First-principles data

AcGaF$_{6}$ (space group R$\bar{3}$m, no. 166), neutral O interstitial, periodic cell with 24 atoms / DFT (r2SCAN) / net spin moment of the cell 2 μB / largest spin moment on one atom 1.566 μB